1. Rb4Sn3Cl10 (I4/mmm): HSE06 theoretical least direct gap 1.49 eV, theoretical band gap with spin-orbit coupling 1.25 eV, theoretical least direct gap with spin-orbit coupling 1.25 eV
2. AgCa2IrN (P4/mmm): r²SCAN interband ε2 (0.5 eV) 21, interband ε2 (0.75 eV) 12, interband ε2 (1 eV) 13, interband ε2 (1.25 eV) 19, interband ε2 (1.5 eV) 15, interband ε2 (2 eV) 11
3. Co3Pt12Zn (P4/mmm): r²SCAN electrons per atom (filled shells, Co 3d) 7.5, band centre from the Fermi level (filled shells, Co 3d) -2.78 eV, electrons per atom (filled shells, Pt 5d) 9.0, band centre from the Fermi level (filled shells, Pt 5d) -3.57 eV, electrons per atom (filled shells, Zn 3d) 10, band centre from the Fermi level (filled shells, Zn 3d) -7.24 eV
4. SbSc2Se (Pnma): r²SCAN states at the Fermi level 0.43 per eV per atom
5. Ba4SrPu3O12 (Im-3m): r²SCAN theoretical band gap 0.00 eV
6. Pd6SnTa (P4/mmm): r²SCAN mean Bader charge (Ta) 1.63 e, mean Bader charge (Pd) -0.39 e, mean Bader charge (Sn) 0.73 e
7. CuPuSnS3 (P21/m): r²SCAN theoretical band gap 0.55 eV
8. FeSiV (Amm2): r²SCAN (remark: metallic, and in good metals electrons carry most of the heat) bulk over shear modulus 1.81, longitudinal sound speed 7.18 km/s, transverse sound speed 4.05 km/s, mean sound speed 4.50 km/s, Debye temperature 582 K, minimum lattice thermal conductivity 1.6 W/(m K)
9. C14H16AlNS2 (P-1): r2SCAN+rVV10 quadrupole coupling size (Al) 23.7 MHz, highest NQR line (Al) 7.07 MHz
10. Sr2Sn2Bi (Cmmm): r2SCAN+rVV10 electrons per atom (filled shells, Bi 6p) 4.1, band centre from the Fermi level (filled shells, Bi 6p) -2.04 eV
11. Hf3Al3C (Fd-3m): r²SCAN volume 16.4 Å³ per atom
12. zinc orthoarsenate (P21/c): r²SCAN gap slope with pressure 20.8 meV/GPa, theoretical gap slope with log volume -1.38 eV, theoretical least direct gap slope with log volume -2.00 eV, hydrostatic bulk modulus 66.1 GPa